tetragonal NdPaN<sub>2</sub>Se in I4mm was studied in r2SCAN meta-GGA, where its VB1–VB2 splitting equals 1.07 eV.